Computed values

According to HISS+SOC, the (001) surface plane of PbTe2 in Pnnm (film 4.7 angstroms in thickness) has an ionization potential of 4.97 eV.
At the vdW-DF2 level, Sc4PdGa3 in Pmm2 shows a density of states within about 0.4 eV of the Fermi level of 0.842 states/eV per atom.
In experiments on CuI (F-43m), the ionisation energy is 6 eV (photoemission threshold). According to v2-sregTM, a two-dimensional (2D) nanosheet of β-CuI in P-3m1 (2 layers thick) has an ionization potential of 4.90 eV.
At the r²SCAN level, the (001) surface plane of LaTaO4 in I4_1/a (film 11.5 angstroms in thickness) shows an electron affinity of 2.36 eV.
According to r2SCAN+SOC, Y2ZrPd9 in P4/mmm has a density of states within about 0.4 eV of the Fermi level of 0.336 states/eV per atom.
According to WC, the (11-20) surface plane of LiBa2CuP2 in P-6m2 (film 4.3 angstroms in thickness) (remark: doubtful: it includes the strain energy of another functional's geometry) has a surface energy of 0.71 J/m².
At the GGA-PBEsol level, Al2CS in I-42d shows an energy of formation of -0.58 eV per atom.
According to WC, a neutral Mo vacancy (site 4 of 4) in TaMo4CN4 in P3m1 (40-atom cell, from the pure elements) (remark: doubtful: it includes the strain energy of another functional's geometry) has a defect formation energy of 3.68 eV.
According to GGA-PBEsol, neutral Zn_i in BaZnIn in C2/m (24-atom host supercell) has a density of states within about 0.4 eV of the Fermi level of 0.581 states/eV per atom.
At the r²SCAN level, Li_Zn in UNi4Zn in F-43m (substitution level 1/4) shows a lattice constant a of 6.787 Å, a mean distance from the doped site to its 16 nearest neighbours of 2.836 Å and a change in volume per atom of -0.224 %.
According to r²SCAN, I substituting for Se (site 1 of 3) in La8As3Se5 in R-3m (1 in 10) has a lattice constant a of 8.708 Å, a lattice constant c of 21.43 Å, a mean distance from the doped site to its 6 nearest neighbours of 3.247 Å and a change in volume per atom of 1.124 %.
At the GGA-PBEsol level, a (11-20) film of Ni3GeSi (about 8 Å thick (on the ordered crystal's own axes), with V for the outermost Ge) shows a net moment of 0.12 μB per atom.
According to MACE-MPA-0 (machine-learned potential), Ga_Si in MgCu2SiS4 in I-42m (substitution level 1/4) has a substitution energy of 0.03 eV.
At the GGA-PBEsol level, W_Zr in ZrIr2Pd in P4/mmm (substitution level 1/8) shows a density of states within about 0.4 eV of the Fermi level of 0.652 states/eV per atom.
According to r²SCAN, neutral Va_V (site 3 of 5) in V12CuGe3 in Pmmm (32-atom host supercell) has a density of states within about 0.4 eV of the Fermi level of 1.134 states/eV per atom.
According to r²SCAN, the (110) surface plane of Ti4CoZn3 in P4/mmm (film 6.4 angstroms in thickness) (remark: doubtful) has a work function of 4.16 eV.